Simulation summary

| Formula | Space group | Theory | Result |
|---|---|---|---|
| EuGe$_{2}$Ir | Cmcm | r2SCAN+U | mean spins with what they induce (Eu) 7.06 μB |
| Al$_{2}$Au$_{8}$Ti | C2/m | r²SCAN | plasma frequency 3.68 eV; rms Fermi velocity 5.41 ×10⁵ m/s; resistivity times mean free path 21.3 ×10⁻¹⁶ Ω m²; lowest plasma frequency 3.03 eV; highest plasma frequency 4.53 eV; resistivity times mean free path along best axis 14.6 ×10⁻¹⁶ Ω m² |
| CoKLiO$_{3}$ | Cmcm | HSE06 | sizes of the largest moments within atomic spheres (Co) 2.10 μB; sizes of the largest moments within atomic spheres (O) 0.50 μB |
| Na$_{2}$S$_{2}$TeZr | C2/m | HSE06 | calculated band gap 1.67 eV |
| PtSr$_{6}$Zn$_{2}$ | P2$_{1}$/c | r²SCAN | magnetisation 0.008 T; spin polarisation at Fermi level 0.0 % |
| LiO$_{5}$TeV | P2$_{1}$2$_{1}$2$_{1}$ | r²SCAN | electron density of states mass 18 m_e; effective density of conduction states at 300 K 2e+21 per cm³; distance to the next conduction band 0.00 eV; hole mass 3.9 m_e; hole density of states mass 3.5 m_e; effective density of valence states at 300 K 1.7e+20 per cm³ |
| As$_{2}$La$_{4}$SeSn | P2/m | r2SCAN+rVV10 | resistivity times mean free path along worst axis 102 ×10⁻¹⁶ Ω m² |
| selenium dioxide | Cc | r2SCAN+rVV10 shifted to the HSE06 gap | onset of direct absorption at 1 per μm 4.70 eV; calculated onset above band gap 0.31 eV; onset of direct absorption at 10 per μm 4.92 eV; direct absorption at 589 nm 0.00 per μm; efficiency of an ideal solar cell 0.5 μm thick by direct absorption 0.0 % |
| P$_{2}$Sc$_{3}$Te | P$\bar{3}$m1 | r²SCAN | field gradient Vzz (P) 0.34 ×10²¹ V/m²; field gradient's asymmetry (P) 0.00; field gradient Vzz (Te) 6.29 ×10²¹ V/m²; field gradient's asymmetry (Te) 0.00 |
| TiMnNiAl | F-43m | r²SCAN | permittivity at 633 nm (ε1) -2.8; permittivity at 633 nm (ε2) 26 |
| CHfInTi | P$\bar{3}$m1 | r²SCAN | interband ε2 (3 eV) 13; interband ε2 (5 eV) 11 |
| Au$_{3}$F$_{8}$ | P2$_{1}$/c | r2SCAN+rVV10 shifted to the HSE06 gap | refractive index at 589 nm (at 9° from a) 1.71; refractive index at 589 nm (nearly perpendicular to the ab plane) 2.02; refractive index at 589 nm (along b) 2.10 |
| fluorite-type Ga$_{2}$Pt | Fm$\bar{3}$m | r²SCAN | states at the Fermi level 0.36 per eV per atom |
| Ta3Mn4Ga | P4/mmm | r²SCAN | states at Fermi level with spin-orbit coupling 0.35 per eV per atom |
| C$_{6}$H$_{6}$NNaO$_{3}$S | P2$_{1}$/c | r2SCAN+rVV10 | shear modulus 7.5 GPa; Young's modulus 19.3 GPa; Poisson ratio 0.29; density 1.72 g/cm³; hydrostatic bulk modulus 12.9 GPa; universal anisotropy index 1.8 |
| Cs4AuHCl2 | P2/m | r2SCAN+rVV10 | formation energy -1.26 eV per atom |